## Na2Li2OS [#160]
DFT (PBEsol) results
remark: doubtful
hole mass (harmonic mean over directions): 0.895 m_e

## SrCaO2 [P-6m2], +2% uniaxial strain along [1-100], other dimensions held
PBE+D3 results
hole mass (harmonic mean over directions): 0.798 m_e
energy relative to the unstrained cell: 3.139 meV/atom
uniaxial stress, positive in tension: 3.164 GPa

## GaAlN2 [#156]
GLLB-SC results
hole mass (harmonic mean over directions): 0.684 m_e

## ZnSiO3 [Cm], -1% uniaxial strain along [001]
PBE+D3 results
remark: doubtful
hole mass (harmonic mean over directions): 1.426 m_e

## cubic ZrO2 [Fm-3m], at 5 GPa
DFT (PBE) results
hole mass (harmonic mean over directions): 0.708 m_e

## CaCN2 [#166], uniaxially strained by +1.2% along [11-20]
DFT (PBE) results
hole mass (harmonic mean over directions): 0.879 m_e
energy relative to the unstrained cell: 0.431 meV/atom
uniaxial stress, positive in tension: 0.893 GPa

## Sc2InGaSe6 [#146], biaxially strained by -1% in the (0001) plane
DFT (PBEsol) results
remark: doubtful: the gap is so narrow that the bands may be inverted
hole mass (harmonic mean over directions): 0.467 m_e

## Ta3SbN4O4 [#8]
DFT (r2SCAN) results
remark: doubtful
hole mass (harmonic mean over directions): 1.166 m_e

## SnGeSi4N8 [#160]
GFN1-xTB (tight binding) results
hole mass (harmonic mean over directions): 0.793 m_e
shear modulus (Hill average): 162.4 GPa
Young's modulus (Hill average): 388.2 GPa
elastic constant C11: 424.5 GPa
elastic constant C12: 94.30 GPa

## La2PbHfO6 [R-3]
DFT (PBEsol) results
hole mass (harmonic mean over directions): 0.900 m_e
shear modulus (Hill average): 45.57 GPa
Young's modulus (Hill average): 118.3 GPa
elastic constant C11: 211.2 GPa
elastic constant C12: 111.3 GPa

## WMoSe4, sheet, +0.5% biaxial strain in its plane
DFT (PBEsol) results
hole mass (harmonic mean over directions): 0.523 m_e
energy relative to the unstrained cell: 0.546 meV/atom
mean in-plane stress, positive in tension: 0.731 N/m

## ZrTi3S8 [#65]
GFN1-xTB (tight binding) results
remark: doubtful: it relaxed to a cell whose proportions differ from the given one's by over 8%
hole mass (harmonic mean over directions): 0.257 m_e

## Ge8SSe3Te4 [C2/m]
optB88-vdW results
remark: doubtful
hole mass (harmonic mean over directions): 0.060 m_e

## LiBO2 [#14], under an applied pressure of 2 GPa
DFT (PBEsol) results
remark: doubtful
hole mass (harmonic mean over directions): 2.065 m_e

## InGa3AlPAs4 [#8]
DFT (PBEsol) results
hole mass (harmonic mean over directions): 0.308 m_e

## TaMo2ReS8 [Pmm2], +2% biaxial strain in the (010) plane, other dimensions held
DFT (LDA) results
hole mass (harmonic mean over directions): 0.642 m_e